Computed values

Crystal, Theory, Remark, Result
one adsorbed Al atom at an A-type step (square microfacet) of Al(111) with an alternating Al–In step edge, RPBE, "the same calculation in r2SCAN+rVV10 missed its lab check on barriers; the adatom is metastable, as it's lower once it enters or rearranges the surface; the added element's arrangement is assumed", "upper-terrace diffusion barrier (hopping) 0.060 eV; diffusion barrier for hopping along the lower step edge 0.281 eV; hopping barrier for interlayer transport down the step, measured from the upper-edge site 0.524 eV; EES (hopping), descent saddle relative to terrace saddle 0.491 eV; interlayer diffusion barrier by the exchange (push-out) mechanism, from the upper step edge 0.060 eV; additional step-edge barrier for exchange descent, taken as descent saddle energy minus terrace saddle energy 0.027 eV"
single Zn adatom at a B-type step on Zn(0001), GGA-PBEsol, the same calculation in r2SCAN+rVV10 missed its lab check on barriers, "upper-terrace diffusion barrier (hopping) 0.029 eV; diffusion barrier for hopping along the lower step edge 0.279 eV; hopping barrier for interlayer transport down the step, measured from the upper-edge site 0.010 eV; EES (hopping), descent saddle relative to terrace saddle -0.047 eV; interlayer diffusion barrier by the exchange (push-out) mechanism, from the upper step edge 0.044 eV; additional step-edge barrier for exchange descent, taken as descent saddle energy minus terrace saddle energy -0.013 eV"
single Ir adatom at a close-packed step of Ni(100), RPBE, "the same calculation in r2SCAN+rVV10 missed its lab check on barriers; the adatom is metastable, as it's lower once it enters or rearranges the surface", "upper-terrace diffusion barrier (hopping) 1.132 eV; diffusion barrier for hopping along the lower step edge 0.538 eV; hopping barrier for interlayer transport down the step, measured from the upper-edge site 1.492 eV; EES (hopping), descent saddle relative to terrace saddle 0.383 eV; interlayer diffusion barrier by the exchange (push-out) mechanism, from the upper step edge 0.709 eV; additional step-edge barrier for exchange descent, taken as descent saddle energy minus terrace saddle energy -0.399 eV"
single Zn adatom at a close-packed step of Ir(100), RPBE, the same calculation in r2SCAN+rVV10 missed its lab check on barriers, "upper-terrace diffusion barrier (hopping) 0.582 eV; diffusion barrier for hopping along the lower step edge 0.474 eV; hopping barrier for interlayer transport down the step, measured from the upper-edge site 0.736 eV; EES (hopping), descent saddle relative to terrace saddle 0.175 eV"
"single zinc adatom at an A-type step, with its square microfacet, on Os(0001)", RPBE, the same calculation in r2SCAN+rVV10 missed its lab check on barriers, "upper-terrace diffusion barrier (hopping) 0.068 eV; diffusion barrier for hopping along the lower step edge 0.479 eV; EES (hopping), descent saddle relative to terrace saddle -0.098 eV"
single Sn adatom at a close-packed step of Pt(100), GGA-PBEsol, the same calculation in r2SCAN+rVV10 missed its lab check on barriers, "upper-terrace diffusion barrier (hopping) 0.837 eV; diffusion barrier for hopping along the lower step edge 0.482 eV; hopping barrier for interlayer transport down the step, measured from the upper-edge site 0.976 eV; EES (hopping), descent saddle relative to terrace saddle 0.241 eV; interlayer diffusion barrier by the exchange (push-out) mechanism, from the upper step edge 1.100 eV; additional step-edge barrier for exchange descent, taken as descent saddle energy minus terrace saddle energy 0.365 eV"
a single Pd adatom at a close-packed step of Rh(100), RPBE, the same calculation in r2SCAN+rVV10 missed its lab check on barriers, "upper-terrace diffusion barrier (hopping) 0.692 eV; diffusion barrier for hopping along the lower step edge 0.438 eV; hopping barrier for interlayer transport down the step, measured from the upper-edge site 0.900 eV; EES (hopping), descent saddle relative to terrace saddle 0.223 eV; interlayer diffusion barrier by the exchange (push-out) mechanism, from the upper step edge 1.263 eV; additional step-edge barrier for exchange descent, taken as descent saddle energy minus terrace saddle energy 0.585 eV"
"single bismuth adatom at an A-type step, with its square microfacet, on Ag(111)", RPBE, the same calculation in r2SCAN+rVV10 missed its lab check on barriers, "upper-terrace diffusion barrier (hopping) 0.054 eV; diffusion barrier for hopping along the lower step edge 0.305 eV; hopping barrier for interlayer transport down the step, measured from the upper-edge site 0.563 eV; EES (hopping), descent saddle relative to terrace saddle 0.417 eV; interlayer diffusion barrier by the exchange (push-out) mechanism, from the upper step edge 0.069 eV; additional step-edge barrier for exchange descent, taken as descent saddle energy minus terrace saddle energy -0.077 eV"
a single Nb adatom at a B step (with a triangular microfacet) of Pd(111), RPBE, "the same calculation in r2SCAN+rVV10 missed its lab check on barriers; the adatom is metastable, as it's lower once it enters or rearranges the surface; the slab's magnetism may be an artefact", "upper-terrace diffusion barrier (hopping) 0.020 eV; diffusion barrier for hopping along the lower step edge 0.220 eV; hopping barrier for interlayer transport down the step, measured from the upper-edge site 1.248 eV; EES (hopping), descent saddle relative to terrace saddle 1.228 eV; interlayer diffusion barrier by the exchange (push-out) mechanism, from the upper step edge 0.074 eV; additional step-edge barrier for exchange descent, taken as descent saddle energy minus terrace saddle energy 0.054 eV"
a single Bi adatom at a close-packed step of Nb(110), RPBE, the same calculation in r2SCAN+rVV10 missed its lab check on barriers; the slab's magnetism may be an artefact, "upper-terrace diffusion barrier (hopping) 0.233 eV; diffusion barrier for hopping along the lower step edge 0.428 eV; hopping barrier for interlayer transport down the step, measured from the upper-edge site 0.850 eV; EES (hopping), descent saddle relative to terrace saddle 0.647 eV; interlayer diffusion barrier by the exchange (push-out) mechanism, from the upper step edge 0.818 eV; additional step-edge barrier for exchange descent, taken as descent saddle energy minus terrace saddle energy 0.614 eV"